{"compound": "GaSbS3", "space_group": "C2/m", "method": "PBE+D3(BJ)", "average Ga-site bond length (5 nearest neighbors) [Å]": 2.423}
{"compound": "ordered Ga₂Se₀.₅Te₂.₅", "space_group": "Cm, No. 8", "method": "rev-vdW-DF2", "average Ga-site bond length (5 nearest neighbors) [Å]": 2.808}